First-principles data

| crystal | symmetry | case | method | remark | result |
|---|---|---|---|---|---|
| amorphous Ga-Zn oxide (Ga:Zn = 5:1) | - | O atom (bonded to 2 Ga and 1 Zn; 3.36 Å from the defect) at two interstitial H from a split H2 (charge 0; as one H on metal and a hydroxyl; the metals nearest to either H are Ga at 1.6 Å, Ga at 2.4 Å, Ga at 2.5 Å, Zn at 2.8 Å and Ga at 3.0 Å) | HSE06 on r2SCAN geometries | such values missed their lab check; a learned potential made the glass | quadrupole coupling C_Q of ¹⁷O 5.31 MHz |
| monoclinic HfO<sub>2</sub> | P2<sub>1</sub>/c | (Y<sub>Hf</sub> + Ti<sub>Hf</sub>) complex, charge 0, spin 1/2, about C1 symmetry, nucleus: Ti with 6 O at 1.84 to 2.15 Å, part of the defect, 2.79 Å from the atom with the most spin | r2SCAN on HSE06 geometries | not checked against measurements; a lower, rearranged state exists | quadrupole coupling eQVzz/h of ⁴⁷Ti -16.7 MHz |
| pristine (101) facet of anatase TiO<sub>2</sub> | - | Hf atom (in C4H12HfN2; bonded to 2 N, and to 4 O of the surface) of the adsorbed product of the step Hf(NMe2)3* → Hf(NMe2)2* + NMe2* (earlier: Hf(NMe2)4 dissociates at its bond to NMe2), coverage 0.86 per nm² | HSE06 ΔSCF on r2SCAN+rVV10 geometries | not checked against measurements; the product may have lower forms; less sure for a transition metal in a compound | core-level Hf 4f7/2 binding-energy shift (relative to Hf bonded to 4 N in gaseous Hf(NMe2)4) 1.41 eV |
| non-centrosymmetric orthorhombic Pca21 ZrO<sub>2</sub> with Se on 3.12% of the anion positions | - | stress-free, Zr32O62Se2 cell, single domain, axis 1 the long one and 3 along the polarization as counted from fluorite | DFT (PBEsol) | not checked against measurements | elastic constant C11 342 GPa; elastic constant C22 316 GPa; elastic constant C33 316 GPa; elastic constant C23 118 GPa; elastic constant C13 108 GPa; elastic constant C12 160 GPa |
| amorphous In-Ga-Zn oxide (In:Ga:Zn = 3:1:2) | - | O atom (neighbours Zn at 2.04 Å (which has 4 O), In at 2.07 Å (6 O), In at 2.24 Å (5 O), In at 2.29 Å (5 O); 2.71 Å from the defect) at an O vacancy (charge 0; the missing O was bonded to 3 In; nearest metals In at 1.3 Å, In at 1.9 Å, In at 2.6 Å, In at 3.6 Å and Zn at 3.8 Å) | LAK with a full core hole on r2SCAN geometries | such values missed their lab check; a learned potential made the glass | shift of the onset of the O K-edge absorption (relative to the same atom without the defect) -0.73 eV; shift of the centroid of the O K-edge absorption (relative to the same atom without the defect) -0.01 eV |
| beta-Ga<sub>2</sub>O<sub>3</sub> | - | (Sn<sub>Ga</sub> + N<sub>O</sub>) complex, in its lowest form at each charge | DD-r2SCAN | the supercell may bias an open shell's anisotropy; not checked against measurements | lowest principal value of the elastic dipole (positive if it expands the crystal) (charge +1, Fermi level at the valence band top) 8.0 eV; middle principal value of the elastic dipole (positive if it expands the crystal) (charge +1, Fermi level at the valence band top) 10.2 eV; highest principal value of the elastic dipole (positive if it expands the crystal) (charge +1, Fermi level at the valence band top) 12.3 eV |
| O-site N complexed with added H near the boundary between amorphous Al<sub>2</sub>O<sub>3</sub> and the (001) face of bixbyite In<sub>2</sub>O<sub>3</sub> | - | 2.5 Å into the bixbyite In2O3 from interface 1 | HSE06 hybrid DFT | one site in one model; includes a wider rearrangement of the stack; an unsure charge correction; the passivant doesn't stay bonded at the defect; its depth differs with its charge; not checked against measurements | binding energy (positive if bound) relative to a free H atom (charge +5 before and after) 4.34 eV; binding energy (positive if bound) relative to a free H atom (charge +4 before and after) 3.13 eV; binding energy (positive if bound) relative to a free H atom (Fermi level at the VBM of bixbyite In2O3) 5.64 eV; binding energy (positive if bound) relative to a free H atom (Fermi level at mid-gap of bixbyite In2O3) 4.04 eV |
| C1 Zr1 | Fm-3m | Ni diffusion via vacancies, on Zr's site, paired with a vacancy of Zr | PBEsol on r2SCAN geometries | not checked against measurements | solute-vacancy binding energy (positive if they attract) 2.85 eV |
| the reaction TaH3Cp2* + H* → TaH2Cp2* + H2* on N-terminated ε-TaN(10-11) | - | - | r2SCAN+rVV10//rev-vdW-DF2 | the same calculation in rev-vdW-DF2 missed its lab check; an adsorbate's ring lies on the surface, and has nearly left its metal; the barrier may be far too high, as the path may not begin at the reactant's lowest pose; no saddle, and the path may rise further; a reactant or product has no intact minimum | energy of the proposed path's top above the separately adsorbed reactants 3.20 eV |
| gaseous TeMe(NHtBu)⁺ | - | doublet, cation of: (tert-butylamido)(methyl)tellurium | ωB97X-D3(BJ) | the ion is at best metastable | Hirshfeld charge on the Te atom 0.58 e; Hirshfeld charge on the methyl ligand 0.12 e; Hirshfeld charge on the tert-butylamido ligand 0.30 e; Hirshfeld spin population on the Te atom 0.57; Hirshfeld spin population on the methyl ligand 0.03; Hirshfeld spin population on the tert-butylamido ligand 0.40 |
| antipolar orthorhombic (Pbca) ZrO<sub>2</sub> doped with 6.25 cat.% Ga, charge-compensated by oxygen vacancies on 1.56% of the O sites | - | clamped to the polar phase's (111) plane at -1% biaxial strain, in its own lowest orientation, one quasi-random Zr30Ga2O63 cell | HSE06 on r2SCAN+rVV10 geometries | not checked against measurements | theoretical band gap (counting any defect levels) 5.1 eV |
| Si vacancy with 2 added H atoms near the HfO<sub>2</sub>/Si(001) interface | - | 3.1 Å into the Si from interface 1, the upper (001) face of Si against HfO2 | HISS | one site in one model; includes a wider rearrangement of the stack; its rebonding leaves an atom further out short of a bond; the passivant doesn't stay bonded at the defect; its depth differs with its charge; not checked against measurements | binding energy (positive if bound) relative to 2 free H atoms (charge +2 before and after) 3.73 eV; binding energy (positive if bound) relative to 2 free H atoms (Fermi level at the VBM of Si) 5.84 eV |
| Al3 Ru2 | I4/mmm | Os2Al3-type structure, in shear on (010) along [100], other stresses relaxed | r2SCAN meta-GGA | - | strain normal to the plane (at 1.4% shear strain) 0.0 %; strain normal to the plane (at 3.5% shear strain) 0.1 %; strain normal to the plane (at 7% shear strain) 0.3 %; strain normal to the plane (at 10.5% shear strain) 0.6 %; strain normal to the plane (at 14% shear strain) 1.1 %; strain normal to the plane (at 17.5% shear strain) 1.6 % |
| amorphous oxide with a metal composition of In:Ga:Zn = 2:1:1 | - | O atom (neighbours Ga at 1.93 Å (which has 4 O), Zn at 1.95 Å (4 O), In at 2.14 Å (6 O); 2.53 Å from the defect) at an O vacancy holding one H (charge -1; as H on metal; the missing O was bonded to 1 In, 1 Ga and 1 Zn; nearest metals Zn at 1.5 Å, Ga at 1.8 Å, In at 2.0 Å, Ga at 2.7 Å and Zn at 3.5 Å) | HSE06 ΔSCF on r2SCAN geometries | not checked against measurements; a learned potential made the glass; the structure isn't a minimum in HSE06; it may ionize in a larger cell; metals trap two of the electrons, and in HSE06 such forms are almost never as stable as charge +1; without the cell's charged background, about 0.2 eV higher per unit of positive charge | core-level O 1s binding-energy shift (relative to its element's mean in the defect-free film) -0.69 eV |
| cuprite (Cu<sub>2</sub>O) | - | (Zn<sub>Cu</sub> + Zn<sub>Cu</sub>) complex, in its lowest form at each charge | r2SCAN meta-GGA | not checked against measurements | relaxation volume (charge 0) 2.7 Å³; slope of the formation energy with tensile biaxial strain in the (001) plane (charge 0, minimum over orientations) -36 meV/%; slope of the formation energy with tensile biaxial strain in the (001) plane (charge 0, maximum over orientations) 10 meV/%; slope of the formation energy with tensile strain under uniaxial stress along [110] (charge 0, minimum over orientations) -29 meV/%; slope of the formation energy with tensile strain under uniaxial stress along [110] (charge 0, maximum over orientations) 15 meV/% |
| Mo(C<sub>6</sub>H<sub>6</sub>)<sub>2</sub> adsorbed on the Si-terminated Mo<sub>5</sub>Si<sub>3</sub>(110) surface | - | - | detailed balance with unit sticking on rev-vdW-DF2 | this method missed its lab check on binding energies | log10 of the desorption rate constant in s⁻¹ (200 °C) 5.8; log10 of the desorption rate constant in s⁻¹ (300 °C) 7.6; log10 of the desorption rate constant in s⁻¹ (400 °C) 8.8 |
| gas-phase proton-transfer reaction Nb(NH<sub>2</sub>)F<sub>4</sub> + NH<sub>3</sub> → Nb(NH<sub>2</sub>)<sub>2</sub>F<sub>3</sub> + HF | - | - | ωB97M-V//ωB97X-D3(BJ) | this method missed its lab check on activation energies; the saddle lies below the separated products | activation enthalpy at 298 K (from separated reactants, singlet path) 54.7 kJ/mol |
| solid Ga(CNtBu)(tBu)3 | - | molecular crystal, space group P21/c, 8 formula units per primitive cell | rev-vdW-DF2 | this method missed its lab check on differences between like compounds; this functional's sublimation energies depend on the pseudopotentials | static sublimation energy (no vibrations) 115.5 kJ/mol; sublimation enthalpy at 298 K (estimated as the static energy minus 2RT) 110.6 kJ/mol; energy to separate the crystal into unrelaxed molecules 117.8 kJ/mol; energy change of a free molecule on relaxing from its shape in the crystal -2.3 kJ/mol |
| zinc-blende ZnS(110), with one H2S for each top Zn, a third of them split into SH and H | - | band of the S-H stretch of weakly hydrogen-bonded SH2 bonded to Zn (the 2nd highest in wavenumber of 4 such; one mode per cell), 1.2 nm² cell | r2SCAN+rVV10 | not checked against measurements | infrared intensity (per cell, field normal to the surface) 0.6 km/mol |
| Si<sub>2</sub>H<sub>6</sub>* dissociation to SiH<sub>3</sub>SiH<sub>2</sub>* + H* on the Si-terminated (011) surface of MnP-type RhSi, axes ordered b < a < c, with a precoverage of 12.6 Si per nm² | - | 1.58 nm² cell | r2SCAN+rVV10//rev-vdW-DF2 | the same calculation in rev-vdW-DF2 missed its lab check on clean surfaces' barriers; the search may have missed a lower arrangement of the layer; the clean surface was searched harder than the layer; it binds differently on the clean surface | energy of the transition state less that on the clean surface, both relative to the gas 0.89 eV |
| clean rhodium (111) surface | - | ordered monolayer of the phosphonic acid C11H23O3P (R-PO(OH)2 → RPO3H* + ½ H2, R = undec-10-enyl), 3.22 molecules per nm², 1 per cell | r2SCAN+rVV10 on rev-vdW-DF2 geometries | not checked against measurements | reaction energy per molecule (from the uncoated surface and the gas, negative if favourable) -2.55 eV; work function of the uncoated surface 5.26 eV |
| outward migration of hydrogen at Cu(100) | - | the most weakly bound atom of an adsorbed layer of 10.2 H atoms/nm² (6 per cell), with the others left on the surface, from its most stable site up to 2.15 Å deep to that on the surface, no tunneling | r2SCAN+rVV10 + harmonic transition-state theory on rescaled rev-vdW-DF2 geometries and vibrations | not checked against measurements; a host atom moved far off its site; metastable, as a structure with another adatom moved lies lower; rough, as the saddle is mainly a motion of other atoms; the saddle leads to a state with another adatom moved; almost no barrier, so only a formal rate | log10 of the rate constant in s⁻¹ (200 °C) 13.0; log10 of the rate constant in s⁻¹ (300 °C) 13.1; log10 of the rate constant in s⁻¹ (400 °C) 13.1 |
| amorphous oxide with a metal composition of In:Ga:Zn = 3:2:1 | - | O atom (bonded to 1 In and 2 Ga; 2.36 Å from the defect) at an O vacancy (charge +2; the missing O was bonded to 1 In and 2 Ga; nearest metals Ga at 1.7 Å, In at 2.4 Å, Ga at 2.9 Å, Ga at 3.0 Å and In at 3.4 Å) | LAK on r2SCAN geometries | such values missed their lab check; a learned potential made the glass; includes a lasting rearrangement of the glass | quadrupole coupling C_Q of ¹⁷O 4.56 MHz |
| bare Ru(0001) surface | - | Si atom (bonded to 4 Br) of intact adsorbed SiBr4, coverage 0.99 per nm² | RPBE ΔSCF on r2SCAN+rVV10 geometries | its lab check passed, but had no case like this; at best metastable, as a reacted form is lower | core-level Si 2p3/2 binding energy (from the Fermi level, calibrated to one measured line) 101.56 eV |